Crystal  Space group  Theory  Remark  Heat of formation [eV/atom]
intermetallic Nb2CuAl3  P63/mmc  rev-vdW-DF2  -  -0.4
lutetium scandium oxide (LuScO3)  Pnma  r²SCAN  -  -3.8
Ti3Si2Ge4  C2  PET-MAD-S 1.6 (machine-learned potential)  -  -0.4
Ga8Sn  I4/mmm  GGA-PBEsol  -  0.0
La3Pd2NiSn3  P-62m  r²SCAN  -  -0.9
Mn5Ge3  Im-3m  PET-OMat-S (machine-learned potential)  -  0.0
RhCu3Ga3  P63/m  HSE  doubtful: it includes the strain energy of another functional's geometry  -0.3
MgZnSi2As4  Ama2  GGA-PBEsol  -  -0.1